compound  system  theory  remark  min(a, b, c) [Å]  median cell edge length [Å]  maximum cell edge length, max(a, b, c) [Å]  V per formula unit [Å3]  maximum atomic offset with respect to the ideal structure [Å]
α-PbO2-type TiO2 with 2 Ga for Ti and 2 Cl for O in 8 formula units  lowest arrangement found, stress-free, space group P1  r²SCAN+rVV10  not checked against measurements; the α-PbO2-type cell is partly reconstructed; the α-PbO2-type cell's phonons weren't tested  4.796  4.996  5.742  34.14  1.20
Bi-doped α-PbO2-type TiO2 (2 Bi_Ti + 1 V_O per 12 f.u.)  energetically most favorable arrangement found, stress-free cell (P-1)  r²SCAN+rVV10  not checked against measurements; the α-PbO2-type cell is partly reconstructed; the α-PbO2-type cell's phonons weren't tested  4.838  4.889  5.439  32.07  1.24
α-PbO2-type TiO2 with 1 Mg and 2 Sb both substituting for Ti per 8 formula units  lowest-energy config. found, stress σ = 0, s.g. C2  r²SCAN+rVV10  not checked against measurements; the α-PbO2-type cell's phonons weren't tested  4.573  4.969  5.559  31.58  0.14
anatase polymorph of TiO2 with substitution of 2 Ti by In and 2 O by F in every 8 formula units  energetically most favorable arrangement found, stress-free cell (P-421m)  r²SCAN+rVV10  not checked against measurements  3.808  3.808  10.199  36.98  0.52
baddeleyite-type TiO2 with 5 Hf for Ti in 8 formula units  one quasi-random cell, stress-free, space group P1  r²SCAN+rVV10  not checked against measurements; the baddeleyite-type cell's phonons weren't tested  4.988  5.067  5.190  32.35  0.13
α-PbO2-type TiO2 with 4 Al for Ti and 2 O vacancies in 12 formula units  lowest arrangement found, stress-free, space group P-1  r²SCAN+rVV10  not checked against measurements; the α-PbO2-type cell is probably only metastable; the α-PbO2-type cell's phonons weren't tested  4.494  4.886  5.436  29.75  0.56
defect-pyrochlore-type NaNbO3  stress-free, space group Fd-3m  r²SCAN+rVV10  not checked against measurements; the defect-pyrochlore cell is probably only metastable; the defect-pyrochlore cell's phonons weren't tested  10.379  10.379  10.379  69.87  0.06
NdLuO3 with the ilmenite structure  R-3, stress-free  r²SCAN+rVV10  not checked against measurements; the ilmenite-type cell's phonons weren't tested  5.799  5.799  15.175  73.67  0.14
anatase TiO2 with 4 Y for Ti and 2 O vacancies in 8 formula units  lowest arrangement found, stress-free, space group C2/c  r²SCAN+rVV10  not checked against measurements; the anatase cell is probably only metastable; the anatase cell is partly reconstructed  3.663  3.988  10.921  39.79  1.63
brookite TiO2 with 2 B for Ti and 1 O vacancy in 8 formula units  lowest arrangement found, stress-free, space group P1  r²SCAN+rVV10  not checked against measurements; the brookite cell is partly reconstructed; the brookite cell's phonons weren't tested  5.177  5.193  9.403  30.85  1.46
Ti-site-substituted TiO2 of α-PbO2 type containing 4 Si per 8-formula-unit cell  single SQS, zero stress, space group P1  r²SCAN+rVV10  not checked against measurements; the α-PbO2-type cell's phonons weren't tested  4.327  4.672  5.245  26.50  0.21
brookite-type TiO2 in which tin replaces 5 of the titanium atoms in 8 formula units  single SQS, zero stress, space group P1  r²SCAN+rVV10  not checked against measurements; the brookite cell's phonons weren't tested  5.354  5.612  9.462  35.54  0.17
(Al, Ta) co-doped anatase TiO2 (2 Al_Ti + 2 Ta_Ti in 8 f.u.)  lowest-energy config. found, stress σ = 0, s.g. C222  r²SCAN+rVV10  not checked against measurements  3.763  3.763  9.588  33.94  0.07
baddeleyite-type TiO2 with 2 Zr for Ti in 8 formula units  one quasi-random cell, stress-free, space group P1  r²SCAN+rVV10  not checked against measurements; the baddeleyite-type cell's phonons weren't tested  4.879  4.960  5.101  30.45  0.12
TiO2 in the anatase structure with Ti-site substitution of 6 Ge per 8 f.u.  stress-free C2/m structure, one SQS configuration  r²SCAN+rVV10  not checked against measurements  3.712  3.720  9.213  31.80  0.07
TiO2 in the anatase structure with Ti-site substitution of 3 Sn per 8 f.u.  single SQS, zero stress, space group P2  r²SCAN+rVV10  not checked against measurements  3.839  3.839  9.948  36.65  0.11